- protolytic elimination of CH4 from Pt(CH3)(OH)(CO)2 + H2O to form Pt(OH)2(CO)2 in the gas phase: r2SCAN-D4//ωB97X-D3(BJ) (remark: the same calculation in ωB97M-V missed its lab check on activation energies) activation enthalpy at 298 K (from separated reactants, singlet path) 174.7 kJ/mol
- the gas-phase protolysis Ti(OH)I3 + H2O → Ti(OH)2I2 + HI: r2SCAN-D4//ωB97X-D3(BJ) (remark: the same calculation in ωB97M-V missed its lab check on activation energies; a structure keeps a stray imaginary mode) activation enthalpy at 298 K (from separated reactants, singlet path) 17.9 kJ/mol
- protolytic elimination of CH3CHCH2 from Rh(CH2CHCH2)(CO)2 + HBr to form RhBr(CO)2 in the gas phase: PW6B95-D3(BJ)//ωB97X-D3(BJ) (remark: the same calculation in ωB97M-V missed its lab check on activation energies) activation enthalpy at 298 K (from separated reactants, singlet path) 45.3 kJ/mol
- protolytic elimination of HCl from WH2Cl3 + H2 to form WH3Cl2 in the gas phase: ωB97M-V//ωB97X-D3(BJ) (remark: this method missed its lab check on activation energies; a structure keeps a stray imaginary mode; strong spin-orbit coupling is left out) activation enthalpy at 298 K (from separated reactants, doublet path) 95.3 kJ/mol
- protolytic elimination of HCl from MoOClI3 + HI to form MoOI4 in the gas phase: PBE0-D3(BJ)//ωB97X-D3(BJ) (remark: the same calculation in ωB97M-V missed its lab check on activation energies; part of the path wasn't followed, so the barrier may be higher) activation enthalpy at 298 K (from separated reactants, singlet path) 26.6 kJ/mol
- silyl-transfer reaction SiH3N(CH3)2 + Si2Cl6 → SiH3SiCl3 + SiCl3N(CH3)2 in the gas phase: ωB97M-V//ωB97X-D3(BJ) (remark: not checked against measurements) activation enthalpy at 298 K (from separated reactants, singlet path) 106.4 kJ/mol
- gas-phase oxidative addition Rh(EtCp)(CO) + CH3CH2I → Rh(C2H5)(EtCp)I(CO): r2SCAN-D4//ωB97X-D3(BJ) (remark: the same calculation in ωB97M-V missed its lab check on activation energies; backside and radical paths weren't searched) activation enthalpy at 298 K (from separated reactants, singlet path) -42.3 kJ/mol
- protolytic elimination of HI from SiH2FI + HF to form SiH2F2 in the gas phase: ωB97M-V//ωB97X-D3(BJ) (remark: this method missed its lab check on activation energies) activation enthalpy at 298 K (from separated reactants, singlet path) 79.0 kJ/mol